Calculated properties

When the reaction Al-N + H2 → Al-H + H-N of one molecule with one Al-N bond in AlN with an amorphous structure (at one 1.79 Å bond picked for a low product, with the attacked Al bonded to 4 N, and the leaving N to 3 Al at angles of 107° and 136° to the bond) is calculated with PBE0-D3(BJ) on r2SCAN+rVV10 geometries (remark: the same calculation in r2SCAN+rVV10 missed its lab check on reaction energies; a learned potential made the glass; other bonds change too; the search is unsure in glasses with a metal; the attacked bond doesn't fully break), the energy of reaction from the separated gas molecule and glass, negative when energetically favored is -1.20 eV.

When the band of the Si-H stretch of SiH bonded to three Si (3 modes per cell) at the reacting site after the step Si-H* + MoO2Cl2 → Si-MoO2Cl* + HCl on H–Si(111) (one Si–H bond per surface Si) (1.2 nm² cell) is calculated with DFT-PBEsol (remark: not checked against measurements; the product may have lower forms), the infrared band strength per cell for out-of-plane polarisation is 8.4 km/mol.